Computed values

| compound | space group | system | method | result |
|---|---|---|---|---|
| YGaGe | No. 13 | 2 + 2 superlattice | PET-OMAD-S (machine-learned potential) | volume per atom 21 Å3/atom |
| BaSrNi2Sn2 | No. 8 | 1 + 1 superlattice | r2SCAN | formation enthalpy -0.5 eV atom⁻¹ |